DFT results

r2SCAN gives orthorhombic BAlN2 (#29) a lattice constant a of 4.810 Å, a length of lattice vector b of 5.879 Å, a unit cell dimension c of 4.444 Å, a mass per unit volume of 3.479 g cm⁻³, an average nearest-neighbor distance of 1.666 Å and a smallest first-neighbour distance of boron of 1.596 Å.